Relaxed structures from a DFT study of Au on Ga's site at the As core of the 90° Shockley partial in GaAs (F-43m)

They can include metastable forms and reference structures, such as a clean host or a free molecule. Learned potentials proposed many of the starting structures, and made any amorphous part.

The defect in the dipole's cell (As288AuGa287), relaxed in r2SCAN:
576
Lattice="19.6274 -19.6999 0.0151 21.968 19.6999 -0.0305 0 0 16.0337" pbc="T T T"
Ga 18.005 -12.706 0.006
As 10.985 -10.245 0.016
As 17.971 -10.245 0.005
Ga 20.289 -9.432 0.004
As 20.32 -6.974 0.006
As 27.198 -6.996 0.002
Ga 22.636 -6.154 0.003
Ga 29.504 -6.205 0.019
Ga 8.597 -6.121 0.014
Ga 15.702 -6.138 0
As 29.553 -3.757 0.02
As 36.212 -3.783 -0.01
As 8.504 -3.66 0.015
As 22.751 -3.695 0.001
Ga 3.809 -2.87 0.01
Ga 18.185 -2.867 0.003
Ga 25.071 -2.867 -0.004
As 18.525 -0.422 0.002
Ga 1.11 0.419 0.013
As 28.237 2.822 -0.011
As 35.462 2.845 -0.008
As 21.15 2.871 -0.001
As 14.359 3.001 -0.005
Ga 23.489 3.7 0
Ga 16.646 3.755 0.001
As 30.618 6.1 0.024
As 16.713 6.19 0.008
As 23.592 6.158 0
Ga 19.009 6.994 0
Ga 25.927 6.964 0.006
Ga 32.948 6.965 -0.006
As 12.133 9.415 -0.008
As 19.024 9.44 0.004
As 25.953 9.429 -0.002
Ga 14.426 10.222 0.032
Ga 21.323 10.264 -0.006
Ga 28.278 10.256 0.008
As 21.28 12.72 -0.01
As 28.248 12.724 -0.009
Ga 16.679 13.477 -0.009
Ga 23.584 13.54 -0.014
As 23.473 15.998 -0.025
Ga 18.837 16.803 -0.023
As 3.458 -0.416 0.068
Ga 7.901 0.413 0.064
Ga 30.658 3.601 0.114
As 14.393 12.663 0.079
Ga 31.848 -2.957 0.21
Ga 13.892 0.62 0.258
As 32.376 -0.546 0.646
Ga 11.633 0.614 1.32
As 34.687 -0.59 1.707
Ga 12.176 -6.054 1.944
As 12.236 -3.569 1.856
Ga 24.327 0.416 1.939
As 10.97 2.934 1.901
Ga 8.705 7.015 1.949
As 16.985 -16.814 2.003
Ga 19.286 -15.985 2.01
As 19.17 -13.534 2.009
As 26.047 -13.503 1.989
Ga 14.49 -12.718 2.011
Ga 21.473 -12.717 2.008
As 21.433 -10.265 2.007
As 28.308 -10.256 1.993
As 14.478 -10.241 2.006
Ga 30.617 -9.498 2.006
Ga 9.819 -9.392 2.026
Ga 16.808 -9.422 2.012
Ga 23.733 -9.445 2.008
As 30.601 -7.073 2.015
As 16.841 -6.956 2.018
As 23.75 -6.999 2.007
As 9.828 -6.898 2.013
Ga 26.052 -6.204 2.004
Ga 19.177 -6.149 2.012
As 26.116 -3.763 2.001
As 5.023 -3.673 2.022
As 19.3 -3.689 2.018
Ga 28.407 -2.994 2.016
Ga 35.071 -3.002 2
Ga 21.638 -2.859 2.005
Ga 14.676 -2.814 1.981
As 28.773 -0.6 1.978
As 21.965 -0.412 1.987
Ga 17.492 0.422 2.028
Ga 39.267 0.433 1.966
As 4.24 2.874 1.997
As 17.72 2.876 2.006
As 24.655 2.863 1.99
Ga 27.044 3.645 2.003
Ga 34.189 3.63 1.998
Ga 20.029 3.701 2.005
Ga 6.492 3.759 1.961
Ga 13.216 3.823 1.975
As 27.105 6.122 2.001
As 34.134 6.118 1.988
As 13.272 6.24 2.005
As 20.134 6.156 2.004
Ga 29.454 6.934 2.036
Ga 15.577 6.991 2.012
Ga 22.445 6.984 2.003
As 15.58 9.427 2.027
As 22.476 9.443 2
As 29.468 9.427 2.009
Ga 17.871 10.247 2.008
Ga 24.792 10.265 2
As 17.827 12.695 2.005
As 24.762 12.728 1.993
Ga 20.112 13.527 1.994
Ga 27.079 13.564 1.998
As 19.998 15.981 1.98
Ga 22.28 16.816 1.976
As 21.961 19.273 1.977
Ga 32.872 -6.247 2.117
Ga 7.343 -2.8 2.06
As 15.194 -0.4 2.063
Ga 4.643 0.427 2.06
As 31.842 2.787 2.123
As 7.029 -0.345 2.201
As 32.809 -3.808 2.256
Au 31.011 0.423 2.481
As 11.759 -0.365 3.652
Ga 11.178 -2.758 3.914
As 38.06 -0.423 3.906
Ga 27.66 0.361 3.907
Ga 35.659 0.42 3.851
Ga 9.861 3.808 3.931
As 9.849 6.236 3.946
As 20.441 -16.823 4.013
Ga 22.73 -15.991 4.017
As 15.682 -13.539 4.01
As 22.619 -13.543 4.013
Ga 18 -12.717 4.012
Ga 24.909 -12.721 4.008
As 10.984 -10.257 4.023
As 17.971 -10.257 4.012
As 24.864 -10.278 4.01
Ga 27.16 -9.478 4.002
Ga 13.306 -9.385 4.003
Ga 20.288 -9.441 4.012
As 20.321 -6.984 4.012
As 27.155 -7.049 4.011
As 13.323 -6.895 3.983
Ga 29.465 -6.327 4.023
Ga 22.633 -6.158 4.01
Ga 15.679 -6.108 4.02
Ga 8.671 -6.01 4.024
As 29.44 -3.92 4.015
As 36.219 -3.752 4.019
As 22.745 -3.704 4.008
As 15.773 -3.641 4.031
As 8.695 -3.499 4.028
Ga 3.782 -2.882 4.014
Ga 25.06 -2.883 4.004
Ga 18.155 -2.848 4.019
As 3.446 -0.425 4.013
As 25.337 -0.434 3.979
Ga 1.124 0.422 3.99
Ga 20.866 0.422 4.021
As 28.191 2.793 4.018
As 14.292 2.878 3.962
As 21.161 2.871 4.004
As 35.429 2.869 3.985
As 7.577 2.996 3.988
Ga 16.589 3.692 4.005
Ga 23.501 3.695 3.995
Ga 37.758 3.7 3.975
As 16.685 6.146 4.014
As 23.605 6.159 4
Ga 32.944 6.948 4
Ga 12.14 7.022 4.006
Ga 18.987 6.965 4.007
Ga 25.94 6.975 3.998
As 12.129 9.447 4.012
As 19.013 9.417 4.006
As 25.975 9.449 3.998
Ga 14.435 10.212 4.035
Ga 21.312 10.251 4.004
Ga 28.305 10.294 4.005
As 21.27 12.707 3.997
As 28.306 12.781 3.995
Ga 16.679 13.498 4.014
Ga 23.573 13.529 3.993
As 23.453 15.985 3.982
Ga 18.836 16.827 3.973
As 18.511 -0.405 4.072
Ga 14.059 0.41 4.054
Ga 30.632 3.57 4.094
As 30.609 6.083 4.062
As 14.411 12.643 4.07
Ga 31.62 -2.96 4.278
Ga 8.064 0.609 4.276
As 31.051 -0.581 4.845
Ga 10.315 0.606 5.337
As 28.782 -0.651 5.825
As 34.745 -0.473 5.911
Ga 39.242 0.42 5.916
As 10.947 2.926 5.911
As 16.967 -16.823 6.011
Ga 19.274 -15.996 6.016
As 19.163 -13.541 6.019
As 26.046 -13.504 6.025
Ga 14.509 -12.702 6.013
Ga 21.468 -12.724 6.019
As 21.428 -10.27 6.019
As 28.309 -10.261 6.006
As 14.485 -10.232 6.004
Ga 30.611 -9.483 6.035
Ga 9.818 -9.396 6.026
Ga 16.815 -9.423 6.014
Ga 23.729 -9.448 6.012
As 30.603 -7.058 6.045
As 16.85 -6.963 6.01
As 23.745 -7.002 6.017
As 9.827 -6.903 6.026
Ga 19.182 -6.152 6.015
Ga 26.048 -6.215 6.016
Ga 12.172 -6.055 6.007
As 26.099 -3.775 6.021
As 4.999 -3.702 6.01
As 19.306 -3.696 6.012
As 12.225 -3.565 6.004
Ga 28.395 -3.051 6.006
Ga 21.642 -2.866 6.014
Ga 35.063 -2.932 6.01
Ga 7.307 -2.821 6.011
As 21.972 -0.419 6.02
Ga 4.476 0.423 6.043
Ga 24.296 0.43 5.999
As 4.236 2.88 6.008
As 17.701 2.869 6.013
As 24.634 2.874 6.006
Ga 13.238 3.722 5.974
Ga 20.023 3.689 6.006
Ga 27.005 3.676 5.984
Ga 34.238 3.688 6.027
Ga 6.5 3.759 6.017
As 20.129 6.148 6.009
As 27.089 6.144 6.009
As 13.261 6.168 5.994
As 34.158 6.154 6.003
Ga 8.71 7.004 5.968
Ga 15.558 6.969 6.017
Ga 22.444 6.972 6.003
Ga 29.432 6.963 6.034
As 15.573 9.411 6.035
As 22.473 9.432 6.005
As 29.46 9.445 6.017
Ga 17.869 10.228 6.01
Ga 24.79 10.25 6.002
As 17.834 12.674 6.004
As 24.752 12.712 5.995
Ga 20.113 13.531 5.998
Ga 27.067 13.541 5.993
As 19.998 15.989 5.98
Ga 22.282 16.824 5.984
As 21.973 19.284 5.958
Ga 32.894 -6.278 6.091
Ga 14.636 -2.785 6.057
As 6.763 -0.406 6.093
Ga 17.327 0.426 6.072
As 31.923 2.816 6.148
As 32.851 -3.848 6.167
As 14.931 -0.334 6.198
Ga 32.504 0.416 6.49
As 10.192 -0.391 7.652
Ga 10.818 -2.783 7.914
Ga 27.868 0.404 7.915
Ga 35.917 0.385 7.862
Ga 9.875 3.775 7.929
As 20.438 -16.825 8.021
Ga 22.726 -15.993 8.024
As 15.681 -13.532 8.022
As 22.626 -13.538 8.022
Ga 18 -12.71 8.025
Ga 24.907 -12.678 8.017
As 10.98 -10.254 8.034
As 17.968 -10.249 8.023
As 24.879 -10.237 8.018
Ga 13.312 -9.418 8.012
Ga 20.287 -9.434 8.023
Ga 27.183 -9.438 8.01
As 20.319 -6.975 8.024
As 27.2 -6.993 8.021
As 13.351 -6.942 7.99
Ga 22.636 -6.154 8.023
Ga 29.506 -6.203 8.043
Ga 8.595 -6.121 8.03
Ga 15.699 -6.141 8.018
As 29.561 -3.75 8.039
As 36.22 -3.79 7.996
As 8.503 -3.661 8.031
As 15.823 -3.683 8.015
As 22.75 -3.694 8.024
Ga 3.808 -2.871 8.025
Ga 18.183 -2.868 8.021
Ga 25.07 -2.866 8.019
As 18.524 -0.423 8.021
As 25.477 -0.424 7.954
As 38.221 -0.436 7.954
Ga 1.111 0.418 8.024
Ga 20.849 0.424 8.007
As 28.188 2.845 7.986
As 35.449 2.825 8.01
As 7.63 2.884 7.998
As 21.15 2.871 8.014
As 14.361 3.001 8.011
Ga 23.488 3.702 8.009
Ga 37.757 3.709 7.998
Ga 16.648 3.756 8.017
As 30.603 6.102 8.04
As 9.843 6.206 7.965
As 16.713 6.191 8.022
As 23.59 6.158 8.014
Ga 12.142 6.981 7.997
Ga 19.01 6.994 8.015
Ga 25.924 6.964 8.014
Ga 32.94 6.953 8.008
As 12.135 9.41 8.008
As 19.024 9.44 8.017
As 25.952 9.429 8.012
Ga 14.43 10.211 8.043
Ga 21.324 10.263 8.009
Ga 28.276 10.256 8.021
As 21.28 12.719 8.003
As 28.247 12.723 8.006
Ga 16.684 13.469 8.004
Ga 23.584 13.539 8
As 23.471 15.996 7.988
Ga 18.842 16.8 7.989
As 3.457 -0.417 8.082
Ga 7.901 0.411 8.077
Ga 30.595 3.613 8.086
As 14.401 12.648 8.083
Ga 31.873 -3.01 8.233
Ga 13.893 0.62 8.276
As 32.445 -0.628 8.765
Ga 11.636 0.614 9.328
As 34.743 -0.618 9.763
As 12.234 -3.569 9.872
As 10.972 2.933 9.916
As 16.989 -16.816 10.019
Ga 19.29 -15.983 10.025
As 19.173 -13.531 10.025
As 26.048 -13.505 10.006
Ga 14.471 -12.747 10.027
Ga 21.477 -12.712 10.024
As 14.466 -10.262 10.023
As 21.44 -10.258 10.023
As 28.308 -10.26 10.009
Ga 30.618 -9.509 10.022
Ga 9.817 -9.393 10.041
Ga 16.799 -9.434 10.029
Ga 23.741 -9.432 10.025
As 30.607 -7.085 10.03
As 16.837 -6.965 10.036
As 23.767 -6.981 10.024
As 9.826 -6.899 10.03
Ga 19.173 -6.153 10.03
Ga 26.072 -6.175 10.021
Ga 12.174 -6.054 9.96
As 5.021 -3.674 10.038
As 19.297 -3.692 10.037
As 26.161 -3.72 10.02
Ga 35.107 -3.038 10.025
Ga 21.634 -2.859 10.025
Ga 28.467 -2.936 10.036
Ga 14.674 -2.813 9.998
As 28.779 -0.48 9.974
As 21.96 -0.411 10.01
Ga 17.491 0.423 10.048
Ga 24.316 0.423 9.961
Ga 39.281 0.431 9.972
As 4.242 2.873 10.012
As 17.721 2.877 10.023
As 24.643 2.869 10.009
Ga 34.156 3.567 10.016
Ga 20.031 3.702 10.023
Ga 27.022 3.662 10.017
Ga 6.494 3.757 9.976
Ga 13.217 3.822 9.99
As 27.094 6.133 10.018
As 34.103 6.072 10.005
As 13.274 6.238 10.021
As 20.133 6.157 10.021
Ga 8.706 7.011 9.966
Ga 15.579 6.988 10.029
Ga 22.445 6.983 10.02
As 15.582 9.423 10.043
As 22.475 9.442 10.017
As 29.464 9.43 10.026
Ga 17.873 10.243 10.024
Ga 24.792 10.262 10.017
As 17.831 12.69 10.02
As 24.761 12.726 10.009
Ga 20.116 13.524 10.009
Ga 27.078 13.563 10.014
As 20.003 15.977 9.994
Ga 22.283 16.813 9.991
As 21.97 19.272 9.989
Ga 32.891 -6.3 10.133
Ga 7.341 -2.801 10.076
As 15.194 -0.4 10.08
Ga 4.642 0.426 10.074
As 31.709 2.769 10.144
Ga 29.442 6.941 10.051
As 7.029 -0.346 10.215
As 32.854 -3.873 10.256
Ga 31.027 0.392 10.469
As 11.753 -0.362 11.665
Ga 11.176 -2.757 11.93
As 38.1 -0.428 11.921
Ga 27.653 0.395 11.939
Ga 35.722 0.416 11.878
Ga 9.862 3.805 11.946
As 20.445 -16.823 12.028
Ga 22.733 -15.991 12.031
As 15.681 -13.54 12.026
As 22.621 -13.542 12.028
Ga 18.002 -12.716 12.027
Ga 24.91 -12.719 12.024
As 10.982 -10.261 12.038
As 17.972 -10.257 12.028
As 24.866 -10.275 12.026
Ga 27.161 -9.477 12.017
Ga 13.304 -9.389 12.019
Ga 20.29 -9.439 12.027
As 20.325 -6.982 12.028
As 27.157 -7.046 12.026
As 13.321 -6.898 11.998
Ga 29.467 -6.334 12.032
Ga 22.639 -6.153 12.026
Ga 15.677 -6.11 12.036
Ga 8.67 -6.01 12.04
As 29.456 -3.922 12.024
As 36.237 -3.769 12.048
As 22.755 -3.698 12.024
As 15.771 -3.642 12.047
As 8.693 -3.5 12.044
Ga 3.783 -2.883 12.031
Ga 25.072 -2.876 12.021
Ga 18.152 -2.848 12.036
As 3.45 -0.426 12.03
As 25.345 -0.424 11.999
Ga 1.128 0.423 12.005
Ga 20.864 0.424 12.043
As 28.161 2.821 12.046
As 14.292 2.879 11.979
As 21.162 2.873 12.025
As 35.428 2.859 12
As 7.578 2.994 12.004
Ga 16.59 3.693 12.022
Ga 23.502 3.698 12.021
Ga 37.76 3.701 11.985
As 16.685 6.147 12.033
As 9.849 6.233 11.963
As 23.603 6.161 12.021
Ga 32.944 6.943 12.019
Ga 12.141 7.018 12.023
Ga 18.988 6.965 12.025
Ga 25.938 6.974 12.025
As 12.132 9.442 12.029
As 19.012 9.417 12.025
As 25.974 9.448 12.019
Ga 21.312 10.25 12.022
Ga 28.303 10.295 12.024
As 21.271 12.706 12.015
As 28.304 12.781 12.012
Ga 16.689 13.483 12.035
Ga 23.573 13.528 12.01
As 23.454 15.984 12
Ga 18.851 16.818 11.993
As 18.51 -0.404 12.091
Ga 14.055 0.411 12.069
Ga 30.583 3.613 12.143
As 30.6 6.1 12.082
Ga 14.441 10.199 12.058
As 14.422 12.626 12.098
Ga 31.668 -3.045 12.257
Ga 8.06 0.608 12.29
As 31.151 -0.642 12.77
Ga 10.316 0.606 13.358
As 28.859 -0.628 13.799
As 34.801 -0.473 13.913
Ga 39.258 0.423 13.939
As 10.947 2.926 13.929
As 16.971 -16.821 14.023
Ga 19.278 -15.993 14.029
As 19.165 -13.538 14.034
As 26.046 -13.504 14.041
Ga 14.513 -12.699 14.031
Ga 21.471 -12.721 14.034
As 21.432 -10.266 14.034
As 28.31 -10.261 14.021
As 14.487 -10.23 14.019
Ga 30.613 -9.484 14.048
Ga 9.818 -9.395 14.042
Ga 16.816 -9.421 14.03
Ga 23.733 -9.443 14.028
As 16.851 -6.961 14.026
As 23.753 -6.995 14.032
As 9.826 -6.902 14.041
Ga 19.184 -6.151 14.03
Ga 26.058 -6.204 14.032
Ga 12.172 -6.055 14.022
As 26.122 -3.759 14.032
As 4.999 -3.701 14.028
As 19.307 -3.695 14.026
As 12.224 -3.565 14.019
Ga 28.425 -3.033 14.014
Ga 21.644 -2.864 14.028
Ga 35.069 -2.937 14.028
Ga 7.308 -2.823 14.028
As 21.977 -0.418 14.037
Ga 24.304 0.43 14.027
As 4.236 2.881 14.024
As 17.701 2.869 14.031
As 24.638 2.875 14.034
Ga 13.238 3.723 13.991
Ga 20.023 3.69 14.026
Ga 27.011 3.671 14.046
Ga 34.246 3.694 14.042
Ga 6.501 3.759 14.034
As 20.128 6.149 14.029
As 27.091 6.141 14.037
As 13.261 6.168 14.013
As 34.162 6.158 14.021
Ga 8.711 7.004 13.983
Ga 15.558 6.968 14.039
Ga 22.443 6.973 14.025
As 22.472 9.433 14.024
As 29.46 9.447 14.036
Ga 17.87 10.226 14.031
Ga 24.789 10.251 14.022
As 17.836 12.671 14.03
As 24.752 12.713 14.014
Ga 20.115 13.53 14.018
Ga 27.068 13.542 14.011
As 20.002 15.988 14.006
Ga 22.285 16.823 14.004
As 21.983 19.284 13.977
As 30.605 -7.058 14.057
Ga 32.897 -6.28 14.111
Ga 14.635 -2.785 14.073
As 6.766 -0.407 14.113
Ga 4.477 0.424 14.061
Ga 17.325 0.426 14.089
As 31.924 2.832 14.144
Ga 29.432 6.966 14.067
As 15.573 9.41 14.062
As 32.855 -3.848 14.197
As 14.928 -0.334 14.213
Ga 32.575 0.449 14.419
As 10.193 -0.392 15.675
Ga 10.82 -2.785 15.932
Ga 35.927 0.404 15.888
Ga 9.875 3.776 15.947
As 20.435 -16.824 16.038
Ga 22.724 -15.993 16.041
As 15.688 -13.523 16.038
As 22.625 -13.538 16.039
Ga 24.906 -12.679 16.033
As 24.878 -10.239 16.034
Ga 13.317 -9.411 16.028
Ga 27.182 -9.439 16.024
As 13.353 -6.937 16.005
As 15.825 -3.681 16.03
As 25.503 -0.431 15.964
As 38.226 -0.432 15.973
Ga 20.851 0.423 16.022
Ga 27.929 0.374 15.975
As 7.63 2.886 16.017
Ga 37.765 3.717 16.007
As 9.843 6.208 15.983
Ga 12.141 6.985 16.014
